| Compound | Case | Functional | Bader charge of Al (ground state) [e] |
|---|---|---|---|
| monoclinic ZrO2 | C substitutional on O next to an Al substitutional on Zr, charge +1, on the O site with 3 Zr at 2.05 to 2.16 Å, atom: Al with 4 O at 1.83 to 1.94 Å and 1 C at 1.92 Å, part of the defect | DFT-r2SCAN | 2.44 |
| cubic Y2O3 | Ca substitutional on Y next to an Al substitutional on Y, charge -1, on the Y site with 6 O at 2.25 to 2.33 Å, atom: Al with 4 O at 1.85 to 1.88 Å, part of the defect | DFT-r2SCAN | 2.48 |